Calculated properties

DFT-r2SCAN gives tetragonal (P42/nmc) HfO2 with Ho on 6.25% of the cation sites and compensating vacancies on 1.56% of the O sites (stress-free, one quasi-random Hf30Ho2O63 cell) (remark: the same calculation in r2SCAN+rVV10 missed its lab check; the tetragonal cell is distorted, and is tetragonal only on average; linear only in small fields; functionals disagree widely; the atoms moved further after the cell was relaxed, which leaves some stress) a mean static k value at fixed strain of 46.1, a smallest principal component of the clamped static dielectric tensor of 20.5, an intermediate principal clamped static permittivity ε^S of 41.7 and a largest principal static ε_r at constant strain of 76.0.

DFT-r2SCAN gives an ordered alloy with vanadium at a site fraction x = 1/16 on the tungsten sublattice of W [Im-3m, no. 229] (neutral W15V cell of symmetry Pm-3m, in tension along [100], other stresses relaxed) a spacing of the W-W neighbours stretched most by the load at 0% strain in tension of 3.173 Å, a spacing of the W-W neighbours stretched most by the load at 1% strain in tension of 3.204 Å, a spacing of the W-W neighbours stretched most by the load at 2.5% strain in tension of 3.252 Å, a spacing of the W-W neighbours stretched most by the load at 5% strain in tension of 3.330 Å, a spacing of the W-W neighbours stretched most by the load at 7.5% strain in tension of 3.410 Å and a spacing of the W-W neighbours stretched most by the load at 10% strain in tension of 3.492 Å.

r2SCAN ΔSCF predicts that a Zn atom (with a share of the trapped electrons; neighbours O at 1.99, 2.05 and 2.10 Å; nearest metal Zn at 2.61 Å; 1.9 Å from the defect) at an O vacancy holding one H (charge -1; as H on metal; the missing O was bonded to 4 Zn; nearest metals Zn at 1.9 Å, Zn at 2.0 Å, Zn at 2.1 Å, Zn at 2.2 Å and Zn at 3.4 Å) in amorphous gallium-zinc oxide (1:5 Ga:Zn) (remark: not checked against measurements; a learned potential made the glass; it may ionize in a larger cell; metals trap two of the electrons, and in HSE06 such forms are almost never as stable as charge +1; without the cell's charged background, about 0.2 eV higher per unit of positive charge) has a Zn 2p core-level binding energy shift relative to the Zn average in the defect-free film of -0.37 eV.

HSE06 ΔSCF on r2SCAN+rVV10 geometries predicts that an Al atom (bonded to O and 2 C, and to O of the surface) of intact adsorbed AlMe2(OiPr) on α-cristobalite SiO2(101) at a surface fluorine coverage of 4.9 nm⁻² (coverage 0.61 per nm²) (remark: not checked against measurements) has a ΔBE(Al 2p3/2) vs. Al bonded to O and 2 C in AlMe2(OiPr) gas of 0.54 eV.

DD-PBE0 on HSE06 geometries gives the Ru_Al defect in 2H-AlN (charge -2, spin 3/2, about C3v symmetry, nucleus: Al with 4 N at 1.81 to 1.92 Å, 3.1 Å from the atom with the most spin, mean of 6 alike) (remark: the isotropic part lacks core polarization) a ²⁷Al isotropic hyperfine coupling constant of -0.82 MHz and a ²⁷Al anisotropic hyperfine constant b (A∥ = a + 2b) of 0.58 MHz.

r2SCAN+rVV10 predicts that one H2 molecule on free-standing monolayer h-BN with a triangular 16-atom hole (ten B and six N) whose 12 rim atoms are replaced by O (the relaxed defect's two sides differ, and one is called the upper) (remark: r2SCAN+rVV10 missed its lab check on the few such cases measured) has a physisorption adsorption energy at the upper-surface minimum, negative if favorable of -0.047 eV.

PBEsol on rescaled r2SCAN geometries predicts that an isolated [10-10] nanowire with a diameter of 0.56 nm, made of Re [P63/mmc, no. 194] (8 atoms per repeat, 300 K, current along the wire) (remark: not checked against measurements) has a ballistic conductance G_b of 3.99 G₀, a ballistic electrical conductance divided by cross-section area of 1.27 ×10¹⁵ S/m², a ballistic conductance per unit area relative to bulk of 1.09 and a σ/σ_bulk (same constant τ) of 0.666.

r2SCAN+rVV10 predicts that a wurtzite Al0.67Sc0.33N(0001) capacitor with short-circuited Mo(110) electrodes (8 cation planes thick, ordered alloy with zigzag chains of the rarer cation, bcc Mo strained to fit the film, abrupt single-domain model, with Ta in place of the metal of the electrode's first plane at its top interface, polarized away from the top interface, planes counted from the interface that the polarization points away from) (remark: not checked against measurements) has an out-of-plane polar shift between the cation and anion sublattices at cation layer 1 of 0.56 Å, an out-of-plane polar shift between the cation and anion sublattices at cation layer 2 of 0.52 Å, an out-of-plane polar shift between the cation and anion sublattices at cation layer 3 of 0.53 Å, an out-of-plane polar shift between the cation and anion sublattices at cation layer 4 of 0.53 Å, an out-of-plane polar shift between the cation and anion sublattices at cation layer 5 of 0.53 Å and an out-of-plane polar shift between the cation and anion sublattices at cation layer 6 of 0.53 Å.

DFT-r2SCAN predicts that N interstitial at the perfect 1/3⟨11-20⟩(0001) screw dislocation in GaN [P63mc, no. 186] (Burgers vector 1/3⟨11-20⟩, line along ⟨11-20⟩, core structure: shuffle set, in the middle of a six-membered ring, one defect per 12.7 Å of line) (remark: not checked against measurements) has a Fermi level above the bulk VBM at which the defect at the core changes between charge states +2 and +1 of 0.37 eV, a Fermi level above the bulk VBM at which the defect at the core changes between charge states +1 and 0 of 0.66 eV, a Fermi level above the bulk VBM at which the defect at the core changes between charge states 0 and -1 of 1.26 eV, an ε(+1/0) − E_VBM in the bulk of 1.49 eV and an ε(0/-1) − E_VBM in the bulk of 2.05 eV.

DFT-r2SCAN predicts that the N_P-H_i associate in zinc blende GaP [F-43m, no. 216] (charge +1) (remark: such values missed their lab check, which had only other elements; one k-point can split like atoms by about 0.3 eV) has an initial-state Ga 2p core-level shift (CLS) in binding energy vs. pristine bulk, mean over 3 atoms 2.2 Å from the defect centre of 0.64 eV, an initial-state chemical shift of the gallium 2p binding energy for one atom 2.9 Å from the centre of the defect, referenced to the perfect lattice of 1.02 eV, an initial-state P 2p core-level binding energy shift relative to the pristine crystal, averaged over 4 atoms at 3.8 Å from the defect center (lower value of 2 inequivalent site types at that distance) of 0.29 eV, an initial-state ΔE_B(P 2p) w.r.t. perfect crystal (avg. of 3 atoms at r = 3.8 Å from defect center, higher-valued of 2 site types at this r) of 0.51 eV, an initial-state P 2p core-level shift (CLS) in binding energy vs. pristine bulk, mean over 3 atoms 4.0 Å from the defect centre of 0.19 eV and an initial-state chemical shift of the gallium 2p binding energy for one atom 5.9 Å from the centre of the defect, referenced to the perfect lattice of 0.33 eV.

HSE06-D3(BJ)//r2SCAN+rVV10 gives the etch step (*Ge)2(*GeH)Ge(OH) + HF(g) → (*Ge)(*GeH)GeF(OH) + *GeH (HF breaking the Ge-Ge back bond) on H/Ge(100)-(2×1) with H-Ge-Ge-H dimers (1.28 nm² cell) (remark: its k-points omit Γ, so the gap may be too wide) a computed electronic gap of the starting thin slab model, counting surface states of 1.75 eV, a vacuum-referenced highest occupied eigenvalue of the slab prior to the step of -5.12 eV, a pre-reaction lowest unoccupied energy level of the slab with respect to vacuum of -3.37 eV, a computed thin-slab energy gap at the reaction saddle point, taking surface states into account of 1.68 eV and a computed E_g of the thin slab with adsorbed products, surface states included of 1.78 eV.

optB88-vdW//rev-vdW-DF2 predicts that the reaction Ni(CH2CHCH2)(Cp)* → Ni(CH2CHCH2)* + (Cp)* on Ni/Si-terminated NiSi(111) precovered with 5.2 Cl per nm² (1.16 nm² cell) (remark: the same calculation in rev-vdW-DF2 missed its lab check on clean surfaces' barriers; the saddle has no imaginary mode on a rigid slab; the layer rearranges into a higher form than its reference, and a lower one may exist; the search may have missed a lower arrangement of the layer; DFT didn't follow the whole path) has a reaction barrier measured from the adsorbed reactant of 0.76 eV and an E_TS relative to the gas-phase reactant of -0.11 eV.

harmonic transition-state theory on r2SCAN+rVV10//rev-vdW-DF2 gives the reaction Cu(P(CH3)3)(acac)* → Cu(P(CH3)3)* + acac* on Al/Cu-terminated η2-CuAl(001) (axes b < c < a) (acac: acetylacetonate) (remark: the same calculation in rev-vdW-DF2 missed its lab check on barriers) a log10 of the forward rate coefficient in s⁻¹ at 200 °C of 7.8, a log10 of the forward rate coefficient in s⁻¹ at 300 °C of 8.6, a log10 of the forward rate coefficient in s⁻¹ at 400 °C of 9.2, a log10 of the reverse reaction rate per site in s⁻¹ at unit coverages and 300 °C of 3.9 and a base-10 logarithm of the reactive sticking coefficient at 300 °C of 0.0.

B3LYP-D4/C-PCM predicts that the aqueous cleavage of the Si-P bond of SiF3-PH2 (a cluster model of phosphorus-doped silicon) by F⁻ (3 further explicit waters, etchant at 1 mol/L, associative path) (remark: this method missed its lab check) has a free energy rise between the two structures that determine the ωB97M-V barrier (25 °C) of 53.5 kJ mol⁻¹.

RPBE predicts that the W monomer on Cu(100) with a quarter of the first-layer atoms replaced by Pt (remark: not checked against measurements; the search for paths was incomplete; a lower route may have been missed; a lower site may have been missed; the adatom is metastable, as it's lower once it enters or rearranges the surface; a saddle lies slightly off the traced path; functionals disagree on its spin; the added element's arrangement is assumed) has an adatom migration barrier for hopping in the most favorable direction of 0.746 eV and an activation barrier for atomic exchange between the adatom and the surface layer of 0.392 eV.

LAK with a full core hole on r2SCAN geometries gives an O atom (neighbours Ga at 1.83 Å (which has 4 O), Ga at 1.90 Å (5 O), Zn at 2.20 Å (5 O)) in amorphous In-Ga-Zn oxide (In:Ga:Zn = 1:4:1) (defect-free, quenched sample 4, rearranged to a lower form, 1 eV broadening, energy scale calibrated to ZnO's measured peak) (remark: not checked against measurements; a learned potential made the glass) an O K-edge XANES peak height (absolute cross section, peak 1 of 2) of 1.44 Mb and an absolute height of the 2nd of 2 peaks in the oxygen K-edge absorption spectrum of 0.59 Mb.

DFT-HSE06 gives the P_Si-P_Si associate in hafnon (HfSiO4) (charge +1, spin 1/2, about C1 symmetry, nucleus: P with 4 O at 1.60 to 1.68 Å, part of the defect and with the most spin) (remark: this charge is never the stable one; the isotropic part lacks core polarization) a ³¹P principal hyperfine coupling constant (smallest in magnitude) of 2819 MHz, an intermediate-magnitude principal value of the ³¹P hyperfine tensor of 2860 MHz and a strongest principal phosphorus-31 hyperfine coupling of 3230 MHz.

DFT-r2SCAN predicts that interstitial hydrogen close to the interface between SiO2 and GaN(1-100) (2.9 Å into the amorphous SiO2 from interface 2, bonded to 1 O at charge +1, bonded to 2 Ga at charge -1, Fermi level at the VBM of GaN, against H2 molecules) (remark: one site in one model; not checked against measurements) has a formation energy for a defect charge of 0 of 2.28 eV.

DFT-r2SCAN predicts that O-site N near the a-Al2O3/a-InGaZnO4 interface (2.7 Å into the amorphous InGaZnO4 from interface 2, at a site bonded to 1 Ga + 2 In + 1 Zn) (remark: one site in one model; includes a wider rearrangement of the stack; the same calculation in HSE06 missed its lab check) has a disproportionation energy U_eff for 2 D^q → D^(q+1) + D^(q−1), q = +1 of 0.24 eV and a disproportionation energy U_eff for 2 D^q → D^(q+1) + D^(q−1), q = 0 of -0.93 eV.

DFT-HSE06 gives In on Sn's site next to Nb on Sn's site in rutile SnO2 [P42/mnm] (charge +1, spin 1/2, about Cs symmetry, nucleus: Sn with 6 O at 2.06 to 2.08 Å, 3.7 Å from the atom with the most spin) (remark: the isotropic part lacks core polarization) an a_iso(¹¹⁹Sn) of 12.0 MHz and an A_dip(¹¹⁹Sn) (A∥ = A_iso + 2A_dip) of -0.45 MHz.

a mean-field microkinetic model on optB88-vdW//rev-vdW-DF2 (worse than guessing on published processes) predicts that thermal ALD of molybdenum on Mo(110) from Mo(N(CH3)2)2((CH3)3CN)2, then O2, then H2 (doses: 10 Pa for 2 s then 100 Pa for 10 s then 100 Pa for 10 s, with 5 s purges) (remark: this model missed its lab check; the model has no sink for the precursor's carbon, so any that stays limits growth; saturation is unsure, as dense layers rebuild the surface; no growth of Mo, with solid MoO2 favoured; that may be false, as this functional puts deposition too far uphill) has a net areal density of Mo atoms added per cycle at 400 °C of 0.00 atoms/nm².

LAK on r2SCAN geometries predicts that an O atom (bonded to 4 Zn; 2.74 Å from the defect) at interstitial H (charge -1; as H on metal; nearest metals Zn at 1.6 Å, Zn at 1.8 Å, Ga at 2.5 Å, Zn at 3.1 Å and Zn at 3.3 Å) in amorphous oxide with a metal composition of In:Ga:Zn = 1:3:6 (remark: such values missed their lab check; a learned potential made the glass; usually not the lowest form at this charge; the sign means little, as η is near 1) has a ¹⁷O C_Q of -1.31 MHz.

DFT-HSE06 predicts that interstitial oxygen near the interface between amorphous SiO2 and amorphous InGaZnO4 in model 2 (0.4 Å into the amorphous SiO2 from interface 2, bonded to 2 O at charge +2, bonded to 1 Si + 2 Zn at charge -2, Fermi level at the VBM of amorphous InGaZnO4, against O2 molecules) (remark: one site in one model; not checked against measurements) has a formation energy for a defect charge of +2 of -1.03 eV, a formation energy for a defect charge of +1 of 0.23 eV and a formation energy for a defect charge of 0 of 1.52 eV.

binary-encounter-Bethe (BEB) theory on G0W0 levels//ωB97X-D3(BJ) gives gaseous (SiH2O)3 (name: cyclotrisiloxane) (remark: not checked against measurements) a rate coefficient for ionization by electron impact (Maxwell–Boltzmann distribution, k_BT_e = 2 eV) of 1.7e-16 m³/s, a rate coefficient for ionization by electron impact (Maxwell–Boltzmann distribution, k_BT_e = 3 eV) of 1.9e-15 m³/s, a rate coefficient for ionization by electron impact (Maxwell–Boltzmann distribution, k_BT_e = 5 eV) of 1.5e-14 m³/s and a rate coefficient for ionization by electron impact (Maxwell–Boltzmann distribution, k_BT_e = 10 eV) of 9.1e-14 m³/s.

LDA on r2SCAN+rVV10 geometries gives a freestanding (001)-oriented monoclinic ZrO2 (P21/c) thin film with a thickness of 6 cation layers (2×1 cell, bare, doped with 1 Be for Zr and 1 O vacancy per 54 Å² cell, dopants in the outermost cation layer) (remark: not checked against measurements) a solution energy per beryllium atom from wurtzite BeO, releasing monoclinic ZrO2 of 0.664 eV per Be and a ΔE_vac(doped) − ΔE_vac(undoped) with ΔE_vac taken as dopant-side face minus far face of -0.27 eV.

DFT-HSE06 gives the W_i defect in alpha-Al2O3 [R-3c, no. 167] (net spin 1 μB at charge +3 and 2 μB at charge +2, in a metastable form at charge +3) (remark: one charge is never the lowest (negative U); the same atoms are lower as another defect; from an extrapolated curve; such barriers missed their lab check, and real ones can be far lower) a classical hole capture barrier at charge +2 from the configuration coordinate diagram of 0.96 eV.

r2SCAN-D4/SMD//B3LYP-D4 predicts that the cleavage of the Ge–Ge bond in Ge(OH)2F-GeH3 (Ge cluster model) by HF in aqueous solution (3 further explicit waters, etchant at 1 mol/L, associative path) (remark: this method missed its lab check; ωB97M-V's barriers for Ge and SiGe are far above those from measured etch rates) has a Gibbs free energy barrier at 25 °C (largest rise from the reactants or any preceding minimum) of 162.8 kJ mol⁻¹ and a base-10 logarithm of the per-bond Eyring rate in s⁻¹ at 25 °C and an etchant concentration of 1 mol L⁻¹ of -15.7.

DFT-r2SCAN predicts that Ti replacing Ru at the Σ9 (221) symmetric tilt boundary about [1-10] in CsCl-type RuAl (substituting for Ru 1.3 Å from the boundary plane, one solute atom per 0.80 nm²) (remark: not checked against measurements) has a solute binding energy relative to a substitutional site in bulk RuAl, negative if bound of -0.86 eV.

LAK on r2SCAN geometries predicts that a Zn atom (bonded to 4 O at 1.91 to 2.37 Å) in amorphous gallium-zinc oxide (1:2 Ga:Zn) (defect-free, quenched sample 3) (remark: such values missed their lab check; a learned potential made the glass) has a QCC C_Q for Zn-67 of 40.7 MHz.

DFT-r2SCAN predicts that O on As's site next to Sn on Ga's site in zinc-blende GaAs [F-43m] (charge 0, atom: O with 3 Ga at 2.00 Å, part of the defect) has a ground-state partial charge on oxygen from Bader analysis of -1.18 e.

r2SCAN ΔSCF on r2SCAN+rVV10 geometries predicts that a C atom (in C10H14IrO4; bonded to O and 2 C; one of 4 alike) of the adsorbed product of the step O-H* + Ir(acac)3 → O-Ir(acac)2* + Hacac on hydroxylated monoclinic HfO2(-111), with 2.3 terminal OH and 2.3 bridging OH per nm² (coverage 0.76 per nm²) (remark: not checked against measurements; the product may have lower forms) has an initial-state part of the C 1s shift (relative to C bonded to O and 2 C in gaseous Ir(acac)3) of 0.98 eV.

r2SCAN on HSE06 geometries gives the N_C-Ti_Si associate in 4H-SiC [P63mc, no. 186] (4H polytype, charge 0, spin 1/2, on the hexagonal site of C and the quasi-cubic site of Si, about Cs symmetry, nucleus: N with 3 Si at 1.83 Å and 1 Ti at 2.11 Å, part of the defect, 2.11 Å from the atom with the most spin) (remark: in a test radical the isotropic part was over 25% off the all-electron value) an a_iso(¹⁴N) of 0.09 MHz and an axial part b of the ¹⁴N hyperfine interaction (A∥ = a_iso + 2b) of 0.82 MHz.